{"formula": "AlN(0001), with three F for every four top Al atoms", "case": "surface Al atom (bonded to 3 N, and to Cl of the adsorbate; 1.8 Å below the adsorbate-free surface's top heavy atom; one of 2 alike) beside intact adsorbed BCl3, coverage 1.00 per nm²", "xc": "HSE06 ΔSCF on r2SCAN+rVV10 geometries", "remark": "its lab check passed, but had no case like this; the slab has an unscreened polarization field; the slab's own field lowers the top's lines by roughly 0.55 eV against the substrate's; a bond of the surface opens", "ΔEB(Al 2p3/2) relative to the substrate line [eV]": 0.30}
{"formula": "Mo", "sg": "Im-3m", "case": "H-H pair (interstitial H), 108-site supercell, 3.14 Å apart, sharing no host neighbours, each H beside 4 Mo", "xc": "r2SCAN", "remark": "not checked against measurements", "Eb (positive if bound) [eV]": 0.022}
{"formula": "amorphous Ga-Zn-O with Ga:Zn = 1:1", "case": "Zn atom (bonded to 4 O; 2.85 Å from the defect) at interstitial H (charge -1; as a hydroxyl; nearest metals Zn at 2.3 Å, Zn at 2.4 Å, Ga at 2.6 Å, Zn at 2.9 Å and Ga at 2.9 Å)", "xc": "HSE06 on r2SCAN geometries", "remark": "such values missed their lab check; a learned potential made the glass; metals trap two of the electrons; includes a lasting rearrangement of the glass", "C_Q(⁶⁷Zn) [MHz]": 23.6}
{"formula": "GaAs", "sg": "No. 216", "case": "Ni substituting for Ga at the Ga core of a 90° Shockley partial, Burgers vector 1/6⟨112⟩, line along ⟨110⟩, glide plane (111), core structure: glide set, with the double-period reconstruction, one defect per 16.0 Å of line", "xc": "dielectric-dependent r2SCAN hybrid on r2SCAN geometries", "remark": "the same calculation in r2SCAN missed its lab check in Si", "dislocation binding energy with the Fermi level at the middle of the band gap, positive if attractive, defect charge -1 in the bulk and 0 at the dislocation core [eV]": 0.51}
{"formula": "Si dangling bond (backed by one Ge, one O and one Si) with added NH2 near the interface of HfO2/SiO2 on Si0.5Ge0.5(001) strained to Si", "case": "0.6 Å deep in Si0.5Ge0.5, from interface 1 at its top (001) face bordering SiO2", "xc": "HISS", "remark": "one site in one model; the site was built around H, so may be tight; a lower structure may be missing; not checked against measurements", "reaction energy for passivation exchanging atoms with gas-phase N2 and H2, Fermi level at mid-gap of Si0.5Ge0.5, exothermic negative [eV]": -2.63, "energy of passivation by NH3 with release of 1/2 H2 (exothermic if negative), Fermi level at mid-gap of Si0.5Ge0.5 [eV]": -1.41}
{"formula": "amorphous In-Zn-O with In:Zn = 5:1", "case": "O atom (bonded to 3 In and 1 Zn; 3.46 Å from the defect) at interstitial H (charge -1; as a hydroxyl; nearest metals In at 2.6 Å, In at 2.8 Å, In at 2.8 Å, In at 2.8 Å and In at 2.8 Å)", "xc": "HSE06 on r2SCAN geometries", "remark": "such values missed their lab check; a learned potential made the glass; it may ionize in a larger cell; metals trap two of the electrons, and in HSE06 such forms are almost never as stable as charge +1; includes a lasting rearrangement of the glass", "C_Q(¹⁷O) [MHz]": 3.61}
{"formula": "Ir(acac)3* → Ir(acac)2* + acac* on Si-precovered Ir(111) (7.4 Si/nm²)", "case": "1.61 nm² cell, acac: acetylacetonate", "xc": "r2SCAN+rVV10//rev-vdW-DF2", "remark": "the same calculation in rev-vdW-DF2 missed its lab check on clean surfaces' barriers; DFT didn't follow the whole path", "reaction barrier measured from the adsorbed reactant [eV]": 1.48, "apparent activation barrier, referenced to the gas-phase reactant [eV]": -1.28}
{"formula": "2H-WSe2 (space group P63/mmc) with Re replacing 3.12% of the W atoms (5.0×10²⁰ cm⁻³)", "case": "bulk, supercell with neutral dopants, fixed undoped r2SCAN+rVV10 lattice, Wyckoff site symmetry mm2, spin-orbit coupling omitted", "xc": "LAK on r2SCAN+rVV10 geometries", "remark": "not checked against measurements; another form is close in energy, and other methods may prefer it", "computed mean energy of the majority-spin in-gap impurity band above the valence band maximum [eV]": 0.74, "computed bottom of the majority-spin impurity band in the band gap, measured from the valence band maximum [eV]": 0.68, "computed top of the majority-spin in-gap impurity band relative to the VBM [eV]": 0.80, "degree of filling of the spin-majority impurity band in the forbidden gap [%]": 100, "Re character of the majority-spin in-gap impurity band [%]": 30, "projection of the spin-up (majority) in-gap impurity band onto the atoms adjacent to Re [%]": 14}